Computed values

crystal; case; theory; remark; change in E_ads with respect to the pristine surface (positive = less strongly bound) [eV]
RhCl(PF3)2 adsorbed on Rh(211) precovered with 7.9 O per nm²; 1.78 nm² cell; optB88-vdW//rev-vdW-DF2; "the same calculation in rev-vdW-DF2 missed its lab check on clean surfaces; the surface itself rearranges; the layer rearranges into a higher form than its reference, and a lower one may exist; it may split as it lands; a bond is so stretched that an adsorbate may be little more than its pieces; an adsorbed state may be short-lived"; 1.53
RuCl4 adsorbed on Ru(0001) precovered with 15.7 Zn per nm²; 1.02 nm² cell; optB88-vdW//rev-vdW-DF2; "the same calculation in rev-vdW-DF2 missed its lab check on clean surfaces; it may split as it lands"; 2.21
Zn(C2H5)2 adsorbed on the Mo(110) surface precovered with 5.3 × 10^14 Br atoms/cm²; simulation cell of 1.12 nm² in the surface plane; optB88-vdW//rev-vdW-DF2; "the same calculation in rev-vdW-DF2 missed its lab check on clean surfaces; the layer rearranges into a higher form than its reference, and a lower one may exist; an adsorbed state may be short-lived; it may split as it lands"; 0.50